First-principles data

Calculations on NbTa2Ru3 [Cmmm] with DFT-r2SCAN yield a cell volume per atom of 15.9 Å^3/atom. With DFT-r2SCAN, we obtain for Mg3Mn3Se4Te2 [P3m1] (remark: not the ground state) a lowest zone-center optical phonon frequency (negative if imaginary) of 23.78 cm⁻¹. Calculations on Hf2Zr2O [P-3m1] with SevenNet-l3i5 (machine-learned potential) yield a cell volume per atom of 17.9 Å^3/atom. Calculations on CsHS [P21/m] with DFT-r2SCAN yield a lowest zone-center optical phonon frequency (negative if imaginary) of 21.52 cm⁻¹, an average high-frequency dielectric constant of 2.690 and a n∞ (orientational average) of 1.640.